Calculated properties

According to BEEF-vdW, ordered BaRhSi2.5Ge0.5 (Amm2, no. 38) has a formation energy of -0.5 eV/atom.
At the GGA-PBEsol level, NbVN2 (Imm2, no. 44) (uniaxially strained by +2.4% along [001], zero transverse strain) (remark: doubtful) shows a polarization-averaged intraband plasma energy of 1.649 eV.